Calculated properties

When V3Ta4C7 (R-3m) is calculated with optB86b-vdW, the near-Fermi-level density of states (DOS, window half-width ≈ 0.4 eV) is 0.459 states/eV per atom.